Simulation summary

LiGdBi (space group Pnma, no. 62) / r2SCAN+rVV10 / formation energy: -0.84 eV per atom
LaNi4P3 (space group P4/mmm) / DFT-r2SCAN / cell volume per atom: 14.6 Å³/atom
LaPtP (space group I41md, no. 109) / DFT-r2SCAN / density: 9.52 g/cm3 / cohesive energy per atom: 5.88 eV per atom / density of states at the Fermi level: 0.41 per eV per atom
potassium aurate(III) (KAuO2) (space group Pmmm, no. 47) / the RPA on formation and cohesion (on PBEsol's orbitals) / RPA formation energy: -0.85 eV per atom / E_coh (RPA): 3.06 eV per atom